Simulation summary

Y2Al5N7 (space group R-3m) | DFT-PBEsol | hole mass (harmonic mean over directions) 0.434 m_e
cubic spinel zinc thioaluminate, ε = +1.6% along [110], all other strain components zero | PBE+rVV10L | hole mass (harmonic mean over directions) 0.620 m_e
GeSi$_2$ (space group I$\bar{4}$m2), ε = +2% along [001], all other strain components zero | GFN1-xTB (tight binding) | hole mass (harmonic mean over directions) 0.239 m_e | energy relative to the unstrained cell 3.296 meV/atom | uniaxial stress, positive in tension 2.302 GPa
θ-alumina (space group C2/m), -3% (001) biaxial strain | PBE+D3 | hole mass (harmonic mean over directions) 4.103 m_e
β-Si3N4 (space group P63/m), at 3 GPa | DFT-PBE | hole mass (harmonic mean over directions) 1.040 m_e
BiSeBr (bismuth selenobromide) (space group Pnma), keeping the BiSeI lattice | DFT (LDA) | hole mass (harmonic mean over directions) 1.028 m_e
K$_2$TaNbO$_6$ (space group Fm$\bar{3}$m) | DFT-PBEsol (remark: doubtful) | hole mass (harmonic mean over directions) 1.450 m_e
GeSiO4 (space group P321) | SCAN (remark: doubtful) | hole mass (harmonic mean over directions) 2.139 m_e
HfSnGeSi$_3$N$_8$ (space group Pm), external pressure of 6 GPa | DFT-PBE (remark: doubtful) | hole mass (harmonic mean over directions) 1.474 m_e
Ag$_2$TeO$_3$ (silver tellurite) (space group C2/m), ε = -3% along [100], all other strain components zero | DFT-PBEsol (remark: doubtful) | hole mass (harmonic mean over directions) 1.087 m_e
InGa$_3$Al$_2$As$_6$ (space group C2), strained +5.4% in shear between [001] and [010] | DFT-PBE | hole mass (harmonic mean over directions) 0.087 m_e | energy relative to the unstrained cell 10.53 meV/atom | shear stress 2.529 GPa
In$_2$GaAlP$_4$ (space group R3m), keeping the In$_2$GaAlAs$_4$ lattice | DFT-PBEsol | hole mass (harmonic mean over directions) 0.111 m_e